First-principles data

Within transition-state theory on r2SCAN+rVV10 (no better than guessing on published processes), the initial uptake of MoCl5 after the inhibitor pyridine (100 Pa; a full layer wherever it stays) on clean Mo(110) vs. hydroxylated m-ZrO₂(1̄11) with 4.5 bridging OH/nm² (P_prec = 10 Pa) (remark: this method missed its lab check on sticking probabilities; first steps on ideal surfaces, not a film's selectivity; this approach missed its lab check on selectivity; uptake on Mo(110) may be too high; uptake on ZrO2 may be too high) is found to have a log10 of the uptake rate on Mo(110) over that on ZrO2 (250 °C) of 0.0 and a log10 of the uptake rate on Mo(110) over that on ZrO2 (400 °C) of 0.0.